{"compound": "InTa3B8", "space_group": "P6/mmm, hexagonal", "method": "r2SCAN-L", "electronic DOS in a window of about ±0.4 eV centered on the Fermi energy [states/eV per atom]": 0.256}
{"compound": "Al3N2P", "space_group": "Imm2, orthorhombic", "system": "-0.8% biaxial strain parallel to (001)", "method": "hybrid DFT (HSE06)", "computed minimum direct band gap [eV]": 0.381}
{"compound": "GaAl4PN4", "space_group": "P1, triclinic", "method": "DFT (PBEsol)", "conduction-band effective mass [m₀]": 0.37}
{"compound": "LaScNi2", "space_group": "Amm2, orthorhombic", "method": "hybrid DFT (HSE06)", "formation energy from the elements [eV/atom]": -0.35}
{"compound": "GaSnSb", "space_group": "P-3m1, trigonal", "method": "DFT (r2SCAN)", "computed energy band gap [eV]": 0.00}
{"compound": "Cs2KIrO6", "space_group": "Fm-3m, cubic", "method": "DFT (r2SCAN)", "min. optical phonon freq. at Γ (imag. as negative) [cm^-1]": 67.22}
{"compound": "InAl4Sb3As2", "space_group": "R3m, rhombohedral", "method": "hybrid DFT (HSE06)", "formation energy from the elements [eV/atom]": -0.35}
{"compound": "CaTiF6", "space_group": "Fm-3m, cubic", "system": "uniaxial [110] strain of +2%, laterally clamped", "method": "hybrid DFT (HSE06)", "computed minimum direct band gap [eV]": 6.989}
{"compound": "TiNbCu", "space_group": "P4/nmm, tetragonal", "method": "hybrid DFT (HSE06)", "computed energy band gap [eV]": 0.00}
{"compound": "WSSe", "space_group": "P-6m2, hexagonal", "system": "[1-100]–[0001] shear strain: +2.4%", "method": "GFN1-xTB (tight binding)", "remark": "doubtful: it relaxed to a cell whose proportions differ from the given one's by over 8%", "total energy per atom referenced to zero strain [meV atom⁻¹]": 0.478, "stress in shear [GPa]": 0.348}
{"compound": "Ti3TaAl2N2", "space_group": "P3m1, trigonal", "method": "DFT (r2SCAN)", "volume [Å^3/atom]": 13.2}
{"compound": "TiWGe", "space_group": "P4/nmm, tetragonal", "method": "DFT (PBEsol)", "min. optical phonon freq. at Γ (imag. as negative) [cm^-1]": 45.01}
{"compound": "AgZnInS3", "space_group": "Cm, monoclinic", "method": "DFT (r2SCAN)", "lattice parameter along the a axis [Å]": 13.31, "lattice parameter b [Å]": 3.960, "lattice constant c [Å]": 5.755, "D_calc [g/cm³]": 4.663, "mean nearest-neighbour (NN) spacing [Å]": 2.382, "average distance from S to its 4 nearest neighbors [Å]": 2.460}
{"compound": "Ti2PtSSe5", "space_group": "P3m1, trigonal", "system": "at p = 4 GPa", "method": "rVV10", "volume [Å^3/atom]": 20.4}
{"compound": "Ti2NbV2Fe", "space_group": "C2/m", "method": "DFT (PBEsol)", "remark": "without LO-TO splitting", "highest phonon wavenumber at q = 0 (without LO–TO splitting) [cm^-1]": 387}
{"compound": "SrMg2F6", "space_group": "P-31m, trigonal", "method": "vdW-DF-cx", "C33 [GPa]": 88.31, "C44 [GPa]": 43.16, "Voigt-Reuss-Hill Poisson ratio ν_VRH": 0.305, "longitudinal wave velocity of the polycrystalline aggregate [km s⁻¹]": 5.803, "polycrystalline transverse sound velocity [km s⁻¹]": 3.071, "Debye temperature from elastic constants [K]": 424.8}
{"compound": "BeHgZn2Te4", "space_group": "P-4m2", "method": "M11-L", "computed energy band gap [eV]": 2.06}
{"compound": "NaClF2", "space_group": "P63/mmc, hexagonal", "method": "hybrid DFT (HSE06)", "volume [Å^3/atom]": 17.2}
{"compound": "NaMoAl2F6", "space_group": "Fm-3m, cubic", "method": "DFT (r2SCAN)", "formation energy from the elements [eV/atom]": -2.05}
{"compound": "Ga4P3As", "space_group": "R-3m, rhombohedral", "method": "HSE12s", "electronic DOS in a window of about ±0.2 eV centered on the Fermi energy [states/eV per atom]": 0.346}
{"compound": "BiSb3O6", "space_group": "Pc, monoclinic", "method": "DFT (r2SCAN)", "volume [Å^3/atom]": 17.4}
{"compound": "Pt2AlGa", "space_group": "P4/mmm, tetragonal", "method": "vdW-DF3-opt2", "electronic DOS in a window of about ±0.4 eV centered on the Fermi energy [states/eV per atom]": 0.418}
{"compound": "AlGaN2", "space_group": "R3m, rhombohedral", "system": "+0.8% biaxial strain parallel to (0001)", "method": "M06-HF", "computed minimum direct band gap [eV]": 10.43}
{"compound": "InAl2N3", "space_group": "P-3m1, trigonal", "system": "uniaxial [11-20] strain of +1.6%, laterally clamped", "method": "PET-OMat-S (machine-learned potential)", "total energy per atom referenced to zero strain [meV atom⁻¹]": 3.349, "uniaxial stress (tension positive) [GPa]": 6.753}